| compound | space group | system | theory | remark | result |
|---|---|---|---|---|---|
| wurtzite gallium mononitride | - | fluorine–manganese defect pair (FN–MnGa), net spin 4 μB at charge +2 and 5 μB at charge +1 | HSE | such values missed their lab check | emission width at 0 K (electron capture at charge +2) 0.48 eV |
| perovskite BaTiO₃ where K substitutes for 2 Ba and Nb substitutes for 2 Ti, per 8 formula units | - | one quasi-random cell, stress-free, space group Cm, pseudocubic axes a ≤ b ≤ c | LDA | not checked against measurements; the cell is polar, so this may be a frozen ferroelectric's response; includes local shifts around the defects | ionic polarization from formal charges 16.1 μC/cm² |
| NiSi₂ (nickel disilicide) | - | open ledge with line direction [112̄] on the (111)-oriented surface, fluorite structure, unreconstructed, terrace ending in a whole Si-Ni-Si layer, one layer high, from the vicinal (597) surface with terraces 13.3 Å wide, lowest-energy edge termination in PBEsol at midway chemical potentials, whose least coordinated atom is Si with 5 neighbours, stoichiometric | LDA on rescaled PBEsol geometries | such dipoles came out smaller than the few measured ones | step dipole moment per period (positive if it lowers the work function) -0.514 D |
| the transition state for diffusion of O into the stepped Rh(211) surface | - | the most weakly bound atom of an adsorbed layer of 5.6 O atoms/nm² (4 per cell), with the others left on the surface, between its most stable site up to 2.15 Å deep and that 2.15 to 4.3 Å deep | rev-vdW-DF2 | - | height of O above the clean surface's top atoms -2.83 Å; distance from O to the nearest Rh 1.88 Å; distance from O to the nearest other O of the layer 3.89 Å; Bader charge of O -0.83 e |
| clean W(110) surface | - | reacted WOCl4 (split into ClOW (on W) and 3 × Cl (on W)), coverage 0.88 per nm² | r2SCAN on r2SCAN+rVV10 geometries | other products may be lower | work function with the adsorbate 4.43 eV |
| Co (cobalt metal) | Fm3̄m | kink in the [011]-oriented step on the (100) surface, unreconstructed, from the vicinal (11 -2 1) surface with kinks 7.3 Å apart and terraces 9.0 Å wide, mean over the Co atoms with 10 neighbours within 2.94 Å | GGA-PBEsol | - | outward displacement from the bulk site (normal to the vicinal surface) 0.02 Å; mean change in its bond lengths from the bulk -0.4 %; centre of its occupied d states (relative to the Fermi level) -2.18 eV; atomic magnetic moment 1.69 μB |
| m-ZrO₂(1̄11)-supported Co_3 cluster (bare support) | - | unreacted with the surface | r2SCAN+rVV10 | this method missed its lab check | energy of the heaped or upright form less the flat-lying form 0.55 eV |
| amorphous oxide of Ga and Zn in the atomic ratio 1:5 | - | O atom (bonded to 4 Zn; 3.26 Å from the defect) at an O vacancy holding one H (charge +1; as H on metal; the missing O was bonded to 5 Zn; nearest metals Zn at 1.9 Å, Zn at 2.3 Å, Zn at 2.3 Å, Zn at 2.4 Å and Zn at 2.7 Å) | HSE06 on r2SCAN geometries | such values missed their lab check; a learned potential made the glass | quadrupole coupling C_Q of ¹⁷O 3.64 MHz |
| amorphous In-Ga-Zn oxide (In:Ga:Zn = 3:2:1) | - | O atom (bonded to 2 In and 2 Ga; 2.68 Å from the defect) at an O vacancy holding one H (charge +1; as H on metal; the missing O was bonded to 1 In, 2 Ga and 1 Zn; nearest metals Ga at 1.9 Å, In at 2.4 Å, Zn at 2.5 Å, Ga at 2.6 Å and Ga at 3.5 Å) | r²SCAN | such values missed their lab check; a learned potential made the glass | quadrupole coupling C_Q of ¹⁷O 3.25 MHz; field-gradient asymmetry η 0.53 |
| diamond-cubic germanium | Fd3̄m | carbon–nitrogen defect pair (CGe–NGe), net spin 1 μB at charge 0 and 0 μB at charge -1 | r²SCAN | from an extrapolated curve; such barriers missed their lab check, and real ones can be far lower | classical capture barrier from the configuration-coordinate curves (hole capture at charge -1) 0.04 eV |
| an N vacancy with added O near the interface of SiO2 on Si3N4 | - | 0.7 Å into the amorphous Si3N4 from interface 1 | HSE | one site in one model; not checked against measurements | binding energy (positive if bound) relative to a free O atom (charge 0 before and after) 7.79 eV; binding energy (positive if bound) relative to a free O atom (charge -1 before and after) 7.44 eV; binding energy (positive if bound) relative to a free O atom (Fermi level at the CBM of amorphous Si3N4) 7.44 eV |
| bond scission in SiHF₃* yielding SiF₃* + H* on Si-terminated HfSi(210) (axes chosen so that b < c < a) | - | - | optB88-vdW//rev-vdW-DF2 | the same calculation in rev-vdW-DF2 missed its lab check | activation barrier from the adsorbed reactant 0.14 eV; energy of the transition state relative to the gas-phase reactant -0.89 eV |